{"compound": "Zr2S3", "space_group": "P-31c", "system": "neutral S interstitial, 40-atom cell, S-rich", "method": "hybrid DFT (HSE06)", "remark": "doubtful: it includes the strain energy of another functional's geometry", "ΔE_f [eV]": 1.56}
{"compound": "Ta3NbO10", "space_group": "Cm", "system": "N_O (site 8 of 8), doped with 10% nitrogen", "method": "DFT-PBEsol", "net spin magnetic moment per cell [Bohr magnetons]": 1, "highest spin moment of any atom [Bohr magnetons]": 0.239}
{"compound": "orthorhombic LaGaO3", "space_group": "Pnma", "system": "Sr substituting for La, 1 in 8", "method": "DFT (r2SCAN)", "lattice constant a [Å]": 5.470, "b [Å]": 7.773, "unit cell dimension c [Å]": 5.548, "⟨d⟩ from the doped site to its 8 NNs [Å]": 2.683, "ΔV/V (per-atom volumes) [%]": -0.254}
{"compound": "PtCuPS2", "space_group": "Cmc21", "system": "neutral Ar_i, 30-site supercell", "method": "DFT-PBEsol", "maximum host-atom displacement [Å]": 0.300}
{"compound": "(11-20) BaPdAg2 surface", "space_group": "R-3m", "system": "slab thickness = 6.9 Å", "method": "DFT-PBEsol", "density of states within about 0.2 eV of the Fermi energy [states/eV per atom]": 0.564}
{"compound": "monoclinic InVO4", "space_group": "C2/m", "system": "Au_In (site 1 of 2), sublattice concentration 1/4", "method": "DFT-PBEsol", "substitutional energy [eV]": 5.50}
{"compound": "Sb5As3Se12", "space_group": "Pm", "method": "r2SCAN+D3(BJ)", "average electron effective mass [m₀]": 0.35}
{"compound": "HfSn2S6", "space_group": "C2/m", "method": "rev-vdW-DF2", "average volume per atom [Å³/atom]": 22.9}
{"compound": "(010) Ga2Al2NP3 surface", "space_group": "Cm", "system": "slab thickness = 5.5 Å", "method": "DFT (r2SCAN)", "CBM depth below vacuum [eV]": 4.61}
{"compound": "Ba2TiMnSe6", "space_group": "P-3m1", "method": "DFT (r2SCAN)", "remark": "not the ground state", "magnetic moment per atom [Bohr magnetons per atom]": 0.29}
{"compound": "Mn3Si", "space_group": "Fm-3m", "system": "Au_Si, sublattice concentration 1/8", "method": "DFT-PBEsol", "remark": "doubtful", "substitutional energy [eV]": 3.58}
{"compound": "MnCo4Ni8", "space_group": "C2/m", "method": "DFT-PBEsol", "remark": "without LO-TO splitting", "highest phonon wavenumber at q = 0 (without LO–TO splitting) [cm⁻¹]": 294}
{"compound": "(110) LaScAl2 surface", "space_group": "P4/mmm", "system": "slab thickness = 7.5 Å", "method": "hybrid DFT (HSE06)", "calculated energy gap [eV]": 0.00}
{"compound": "FePd3", "space_group": "P63/mmc", "system": "Ru_Fe, sublattice concentration 1/6", "method": "r2SCAN-L", "remark": "doubtful: it includes the strain energy of another functional's geometry", "substitutional energy [eV]": 0.98}
{"compound": "U2AsN2", "space_group": "P-3m1", "system": "neutral v_U, supercell size: 30 atoms, reference: pure elements", "method": "DFT (r2SCAN)", "ΔE_f [eV]": 6.12}
{"compound": "LaP2", "space_group": "Cc", "system": "Sm substituting for La (site 2 of 4), 1 in 8", "method": "DFT-PBEsol", "calculated width of the largest electronic gap close to E_F [eV]": 0.245, "calculated HOMO-LUMO gap [eV]": 0.000}